single Mo vacancy on MoSi$_2$(110) (C11b structure, Mo/Si termination), ideal cut; RPBE + transition-state theory with r2SCAN vibrations (remark: the same calculation in r2SCAN missed its lab check on pure metals' adatoms; a lower path may exist; uses lower magnetic states in which it wasn't relaxed; this ideal face wouldn't be stable in equilibrium); log10 of the single-defect diffusivity transverse to [-110] in cm² s⁻¹ at 300 °C -21.3